compound & symmetry & system & method & remark & result \\
\hline
SiH(NMe2)3 adsorbed on bare monoclinic HfO2(001) & - & non-dissociative adsorption, θ = 0.95 nm⁻² & r2SCAN+rVV10 & the surface is metastable, as it has a lower form; at best metastable, as a reacted form is lower in r2SCAN+rVV10; a bond of the surface opens & q$_{ads}$ (Bader, net) 0.25 e; shift in the local vacuum level above the surface upon adsorption -0.94 eV \\
CoAl & Pm-3m & in shear on (001) along [100], other stresses relaxed & r2SCAN meta-GGA & this method missed its lab check; run without spin, though a magnetic state lies lower at the highest stress & theoretical strength in shear τ$_{th}$ (first local maximum of the Cauchy stress) 30.8 GPa; ideal-strength-to-shear-modulus ratio 0.187 \\
B at the Σ7 twist grain boundary on the (111) plane of fcc Cu & - & most stable interstitial segregation site, A = 1.16 nm² per solute atom & r2SCAN meta-GGA & this method missed its lab check & ΔE$_{seg}$ from a bulk Cu interstitial site (negative = attractive) -0.59 eV \\
amorphous Ga-Zn oxide (Ga:Zn = 1:2) & - & Ga atom (bonded to 4 O; 2.51 Å from the defect) at interstitial H (charge -1; as a hydroxyl; nearest metals Ga at 2.3 Å, Ga at 2.5 Å, Ga at 2.5 Å, Zn at 3.0 Å and Zn at 3.5 Å) & r2SCAN meta-GGA & not checked against measurements; a learned potential made the glass; metals trap two of the electrons, and in HSE06 such forms are almost never as stable as charge +1; without the cell's charged background, about 0.2 eV higher per unit of positive charge; with the core hole its sign may differ & Ga 1s BE shift (initial state only) vs. mean Ga BE of the defect-free film 0.05 eV; initial-state Ga 1s core-level shift (CLS) from the same atom's binding energy in the pristine structure 0.08 eV \\
adsorbed CH$_2$CNH on Al-terminated NiAl(100) & - & - & optB88-vdW//rev-vdW-DF2 & the same calculation in rev-vdW-DF2 missed its lab check on binding energies & harmonic ΔG$_{ads}$ at 200 °C, 10 Pa -2.03 eV; harmonic ΔG$_{ads}$ at 300 °C, 10 Pa -1.74 eV; harmonic ΔG$_{ads}$ at 400 °C, 10 Pa -1.45 eV \\
β-silicon nitride & - & As$_{\mathrm{Si}}$ defect, defect charge -3, off-center As resembling an interstitial next to a vacancy, scattering by free carriers excluded, 1e20 defects per cm³ & HSE06 (partly with r2SCAN force constants) + T-matrix and Boltzmann transport & the same calculation in r2SCAN missed its lab check on dopants that give free carriers; the defect's scattering is probably a little low; this method makes the pure crystal's conductivity far too high & 300 K lattice thermal conductivity k$_{⊥c}$ 51.3 W/(m K); phonon thermal conductivity parallel to the c-axis at T = 300 K 80.6 W/(m K) \\
Cl elimination from SiCl$_2$N(C(CH$_3$)(NCH(CH$_3$)$_2$))(CH(CH$_3$)$_2$)* on Ni/Si-terminated NiSi(010), lattice axes ordered b < a < c, yielding SiClN(C(CH$_3$)(NCH(CH$_3$)$_2$))(CH(CH$_3$)$_2$)* + Cl* & - & - & optB88-vdW//rev-vdW-DF2 & not checked against measurements & Δ$_r$E for separately adsorbed species -0.35 eV \\
alpha-AlF$_3$ (01-12), 5-fold coordinated site & - & ligand transfer F* + SiCl3(CH3) → Cl* + SiFCl2(CH3), which hands Cl to a top Al atom (originally bonded to 5 F), in-plane supercell area: 1.92 nm2 & ωB97M-V//r2SCAN+rVV10 & not checked against measurements & energy of the most strongly bound state found relative to the separated reactants -1.55 eV \\
germanium vacancy (V_Ge) near the interface of SiO$_2$ with (001)-oriented Si$_{0.5}$Ge$_{0.5}$ biaxially strained to match silicon & - & 4.9 Å into Si$_{0.5}$Ge$_{0.5}$ from interface no. 2, site having 2 Ge and 2 Si atoms as bonding partners & HSE06 hybrid DFT & one site in one model; this method missed its lab check & isotropic Si-29 hyperfine coupling constant of the atom with the largest spin density, charge state +1 -307.1 MHz \\
3C-SiC (F-43m) with O on 6.25% of the Si sites (3.0×10²¹ cm⁻³) & - & periodic array of neutral dopants, at the undoped r2SCAN lattice, site symmetry mm2, no spin-orbit coupling & HSE06 on r2SCAN geometries & not checked against measurements; one dopant per cell can't show mixed charge states & number of free carriers each dopant contributes to the host bands 0.00 \\
(Sc, F) co-substituted perovskite BaTiO$_3$ (1 Sc on Ti sites and 1 F on O sites per 8 formula units) & - & stress-free monoclinic Cm phase, most stable ordering found, pseudocubic frame with a ≤ b ≤ c & DFT (PBEsol) & the same calculation in PBEsol on the r2SCAN+rVV10 structure missed its lab check & optical dielectric constant ε$_{opt}$ (E ∥ a) 5.75; ion-clamped dielectric constant along b 5.75; ε$_∞$ along c 5.38 \\
non-crystalline Ga-Zn oxide of metal composition Ga:Zn = 1:5 & - & Zn atom (bonded to 4 O; 2.39 Å from the defect) at an O vacancy holding one H (charge +1; as H on metal; the missing O was bonded to 1 Ga and 3 Zn; nearest metals Ga at 1.7 Å, Zn at 2.0 Å, Zn at 2.3 Å, Zn at 2.4 Å and Zn at 3.4 Å) & HSE06 on r2SCAN geometries & such values missed their lab check; a learned potential made the glass & QCC C_Q for Zn-67 31.1 MHz \\
O3 adsorbed on Ir(211) precovered with 1.6 acac per nm² & - & 1.82 nm² cell, acac: acetylacetonate & rev-vdW-DF2 & includes a transfer of charge that depends on the cell, and is probably overstated; an adsorbed state may be short-lived; only a state on top of the layer, and a chemisorbed one may have been missed; it may split as it lands; the layer has a lower arrangement that the search missed; the search may have missed a lower arrangement of the layer & total net Bader charge summed over the adsorbate atoms -0.49 e; work function shift upon adsorption 0.60 eV; highest harmonic vibrational frequency of the adsorbate 1033 cm⁻¹ \\
4H-silicon carbide & - & F$_{\mathrm{C}}$–V$_{\mathrm{C}}$ complex, hexagonal and quasi-cubic C sites, net spin 0 μB at charge +1 and 1 μB at charge 0, metastable configuration at charge 0 & r2SCAN meta-GGA & it has rearranged away from the named sites; this method missed its lab check & ε(+/0) − E$_v$ 1.94 eV; E$_c$ − ε(+/0) 0.66 eV \\
InAl$_3$As$_4$ & P-43m & Nb$_{\mathrm{In}}$ defect, alloy with ordered site occupancies & HSE06 hybrid DFT & - & FWHM at 300 K of the luminescence from electron capture by a centre of charge +1 0.22 eV \\
hydroxylated α-Al2O3(0001), with 15.3 bridging OH per nm² & - & reaction O-AlMeCl* + H2O2 → O-AlCl(OMe)* + H2O (oxidant's insertion; following O-H* + AlMe2Cl → O-AlMeCl* + CH4; the grafted Al is bonded to one O and two OH of the surface), 1.37 nm² cell & RPBE//r2SCAN+rVV10 & not checked against measurements & overall E$_a$ (max. rise from any state to a later state, incl. desorption) 0.47 eV \\
freestanding Hf$_{0.5}$Zr$_{0.5}$O$_2$ membrane with (001) faces and 4 cation layers, derived from the tetragonal P42/nmc polymorph & - & indices based on a 3.6 × 3.6 × 5.2 Å unit cell, layered Hf/Zr ordering, 2 adsorbed H$_2$O per face, 26 Å² surface cell & r2SCAN+rVV10 & this method missed its lab check; the bare film is only metastable; it may have no barrier to the lower form; only metastable & total-energy change on adsorption per H$_2$O added to the pristine slab (negative if stabilizing) -1.350 eV \\
the reaction MoF6* → MoF5* + F* on Mo(321) precovered with 5.4 Si per nm² & - & 1.11 nm² cell & harmonic transition-state theory on RPBE//rev-vdW-DF2 & may be too fast, as any rise to the separated fragments isn't counted; further bonds break past the saddle & base-10 logarithm of the forward reaction rate constant in s⁻¹ at 200 °C 6.9; base-10 logarithm of the forward reaction rate constant in s⁻¹ at 300 °C 7.9; base-10 logarithm of the forward reaction rate constant in s⁻¹ at 400 °C 8.6; log10 γ at 300 °C, γ = reaction probability per gas-surface collision 0.0 \\
β-gallium oxide & - & Zr$_{\mathrm{Ga}}$–O$_{\mathrm{i}}$ complex, charge 0, spin 1/2, on the Ga site with 6 O at a mean 2.00 Å, about C1 symmetry, nucleus: Ga with 4 O at 1.83 to 1.89 Å, 2.38 Å from the atom with the most spin & r2SCAN on HSE06 geometries & this charge is never the stable one & ⁶⁹Ga quadrupolar coupling constant C$_Q$ 26.8 MHz; atomic spin population (Voronoi partitioning) -0.006 electrons \\
Si(111), with one OH on each top Si atom & - & ordered monolayer of the silanetriol C10H7F17O3Si (O-H* + R-Si(OH)3 → O-Si(OH)2R* + H2O, R = 1H,1H,2H,2H-perfluorodecyl) & BEEF-vdW on rev-vdW-DF2 geometries & not checked against measurements; the silanes aren't cross-linked; a small difference, which magnifies errors & reaction energy per additional molecule as coverage goes from 2.23 to 2.61 nm⁻² (negative if favourable) -1.5 eV; reaction energy per additional molecule as coverage goes from 2.61 to 3.13 nm⁻² (negative if favourable) -1.4 eV \\
single Pd adatom on the bare wurtzite ZnO(10-10) surface & - & - & r2SCAN+rVV10 & this method missed its lab check on metal adatoms & adsorption energy relative to the free atom (negative = bound) -2.223 eV \\
initially bare rutile SnO2(110), after adsorbing 6.2 H per nm² & - & removal of one surface atom as H2O(g), 1.29 nm² cell & RPBE//r2SCAN+rVV10 & not checked against measurements; a rebuilt layer, which a real surface needn't reach; an upper bound; electrons probably enter the slab's conduction band, so it's sensitive to the cell and method; sensitive to the slab's thickness & ΔE$_{removal}$ at the most favorable site found, with any ligands drawn from the surface 0.53 eV \\
the gas-phase protolysis WCl2F3 + HF → WClF4 + HCl & - & - & transition-state theory with Eckart tunneling on ωB97M-V//ωB97X-D3(BJ) & this method missed its lab check on rates; overstated, as the saddle lies below the reactants; strong spin-orbit coupling is left out & log₁₀ reaction probability per collision (100 °C, high-pressure limit) -1.8; log₁₀ reaction probability per collision (200 °C, high-pressure limit) -2.4; log₁₀ reaction probability per collision (300 °C, high-pressure limit) -2.7; log₁₀ reaction probability per collision (400 °C, high-pressure limit) -3.0 \\
SiO$_2$(101) (α-cristobalite, 4.9 single silanols/nm²) & - & band of the Hf-O stretch of O bonded to Hf and Si (mixed with the Si-O stretch of O bonded to Hf and Si; one mode per cell) at the reacting site after the step Hf-O-H* + SiH3(NiPr2) → Hf-O-SiH3* + HNiPr2 (earlier: HfCl4 binds at O-H and loses Cl as HCl, then H2O replaces the grafted group's Cl with OH, releasing HCl (three times)), slab model with a cell area of 1.6 nm² & DFT (PBEsol) & such values missed their lab check in r2SCAN+rVV10; the product may have lower forms; less sure, as it couples to atoms that were held & harmonic normal-mode frequency 382 cm⁻¹ \\